When the (110) facet of tetragonal Ga5 La4 Y1 (P4/mmm, #123) (film thickness 7.8 Å) is calculated with r2SCAN+SOC, the mean density of states in a window of roughly ±0.2 eV centred on E_F is 1.044 states/eV per atom. We ran PBEsol on the (110) facet of monoclinic Ba8 Pd2 Pt3 (C2/m, #12) (film thickness 7.6 Å) and found that its mean density of states in a window of roughly ±0.2 eV centred on E_F is 0.594 states/eV per atom. When the (101̄0) facet of trigonal C3 Nb1 Ti2 (P3̄m1, #164) (film thickness 13.3 Å) is calculated with LDA, the mean density of states in a window of roughly ±0.2 eV centred on E_F is 0.263 states/eV per atom. We ran r2SCAN+rVV10 on orthorhombic Al3 Ir1 (Cmcm, #63) and found that its mean density of states in a window of roughly ±0.2 eV centred on E_F is 0.202 states/eV per atom. We ran HSE06+D3(BJ) on a freestanding sheet of trigonal Nb2 Se3 (P3m1, #156) (layer count 3) and found that its mean density of states in a window of roughly ±0.2 eV centred on E_F is 0.363 states/eV per atom. We ran PBEsol on the (100) surface of BaPd2Sb2 (P4/nmm) (9.4 Å film) and found that its mean density of states in a window of roughly ±0.2 eV centred on E_F is 0.533 states/eV per atom. When the (001) surface of YNiGeSi (Cmcm) (6.0 Å film) is calculated with r²SCAN, the mean density of states in a window of roughly ±0.2 eV centred on E_F is 0.732 states/eV per atom. We ran HSE06 on the (112̄0) facet of hexagonal Al1 Hf1 Ni1 Pd1 (P6̄m2, #187) (film thickness 10.4 Å) and found that its mean density of states in a window of roughly ±0.2 eV centred on E_F is 0.406 states/eV per atom. When the (11-20) surface of Rh2Co5 (R-3m) (3.8 Å film) is calculated with r²SCAN, the mean density of states in a window of roughly ±0.2 eV centred on E_F is 0.899 states/eV per atom, the spin polarization ratio near the Fermi energy is -61.27 % and the largest atomic spin magnetic moment is 2.186 μB. When hexagonal La1 P1 Rh1 (P6₃/mmc, #194) is calculated with MS1, the mean density of states in a window of roughly ±0.2 eV centred on E_F is 0.841 states/eV per atom. We ran PBEsol on the (110) facet of tetragonal As4 W5 (I4/m, #87) (film thickness 20.3 Å) and found that its mean density of states in a window of roughly ±0.2 eV centred on E_F is 0.476 states/eV per atom. We ran LDA on a thin film exposing the (101) face of Ga1 Ru1 Sr1 (~8 Å thick, indexed on the ordered crystal's axes, outermost Ga replaced by Sn) and found that its mean density of states in a window of roughly ±0.2 eV centred on E_F is 0.969 states/eV per atom. We ran r2SCAN+SOC on the (110) facet of tetragonal Ag4 In1 Sc5 (P4/mmm, #123) (film thickness 9.6 Å) and found that its mean density of states in a window of roughly ±0.2 eV centred on E_F is 0.875 states/eV per atom. We ran optB88-vdW on the (010) facet of monoclinic Cr1 Ti1 V4 (C2/m, #12) (film thickness 10.4 Å) and found that its mean density of states in a window of roughly ±0.2 eV centred on E_F is 1.423 states/eV per atom. When the (100) facet of tetragonal Nb1 Ta2 W5 (I4/mmm, #139) (film thickness 9.0 Å) is calculated with HSE06 (remark: doubtful), the mean density of states in a window of roughly ±0.2 eV centred on E_F is 0.445 states/eV per atom. When the (010) facet of orthorhombic Al2 Hf1 Ir1 (Cmcm, #63) (film thickness 9.6 Å) is calculated with r2SCAN+SOC, the mean density of states in a window of roughly ±0.2 eV centred on E_F is 0.458 states/eV per atom. When a thin film exposing the (010) face of Al1 Ga2 Ru3 (~13 Å thick ({110} of the parent cubic lattice)) is calculated with HSE06, the mean density of states in a window of roughly ±0.2 eV centred on E_F is 0.724 states/eV per atom. When the (110) facet of cubic Au1 In1 Sn1 (F4̄3m, #216) (film thickness 7.0 Å) is calculated with HSEsol+SOC, the mean density of states in a window of roughly ±0.2 eV centred on E_F is 0.511 states/eV per atom. When the (11-20) surface of TiCoAl2 (R-3m) (6.9 Å film) is calculated with r2SCAN+rVV10, the mean density of states in a window of roughly ±0.2 eV centred on E_F is 0.689 states/eV per atom, the spin polarization ratio near the Fermi energy is -11.94 % and the largest atomic spin magnetic moment is 1.705 μB. When the (010) facet of monoclinic Ge4 Ti3 Zr2 (P2₁/c, #14) (film thickness 6.9 Å) is calculated with PBEsol, the mean density of states in a window of roughly ±0.2 eV centred on E_F is 0.956 states/eV per atom. When a freestanding sheet of trigonal Ga2 Mn2 Se5 (P3̄m1, #164) (layer count 2) is calculated with MS0 (remark: not the ground state), the mean density of states in a window of roughly ±0.2 eV centred on E_F is 0.063 states/eV per atom and the largest atomic spin magnetic moment is 4.459 μB. When the (101̄0) facet of hexagonal Pt1 Sc1 Sn1 (P6₃mc, #186) (film thickness 7.8 Å) is calculated with r2SCAN+SOC, the mean density of states in a window of roughly ±0.2 eV centred on E_F is 0.730 states/eV per atom. When a (010) film of ScZrZn2 (about 14 Å thick ({110} on the underlying cubic axes), with Lu for the outermost Sc) is calculated with optB88-vdW, the mean density of states in a window of roughly ±0.2 eV centred on E_F is 0.845 states/eV per atom. When tetragonal Al1 In1 Ti2 (P4/mmm, #123) is calculated with r²SCAN, the mean density of states in a window of roughly ±0.2 eV centred on E_F is 0.747 states/eV per atom and the mean magnitude of the group velocity on the Fermi surface is 3.385 10⁵ m/s.